DFT results

At the HSE06 hybrid DFT level, the (110) surface plane of monoclinic Ag2 O2 Pd1 in C2/m (d_slab = 8.5 Å) shows a theoretical lowest direct bandgap of 1.160 eV.

At the DFT-LDA level, the (010) surface of Ag2SnSe3 in Cmc21 (3.7 Å film) shows a theoretical lowest direct bandgap of 0.921 eV.

At the HSE06+D3 level, a sheet of As2OS2 in P1 (2 layers) shows a theoretical lowest direct bandgap of 2.658 eV.

According to HSE06 hybrid DFT, the (110) surface plane of orthorhombic ordered Hg0.5Zn0.5S0.5Se0.5 in P222_1 (d_slab = 8.1 Å) has a theoretical lowest direct bandgap of 2.187 eV.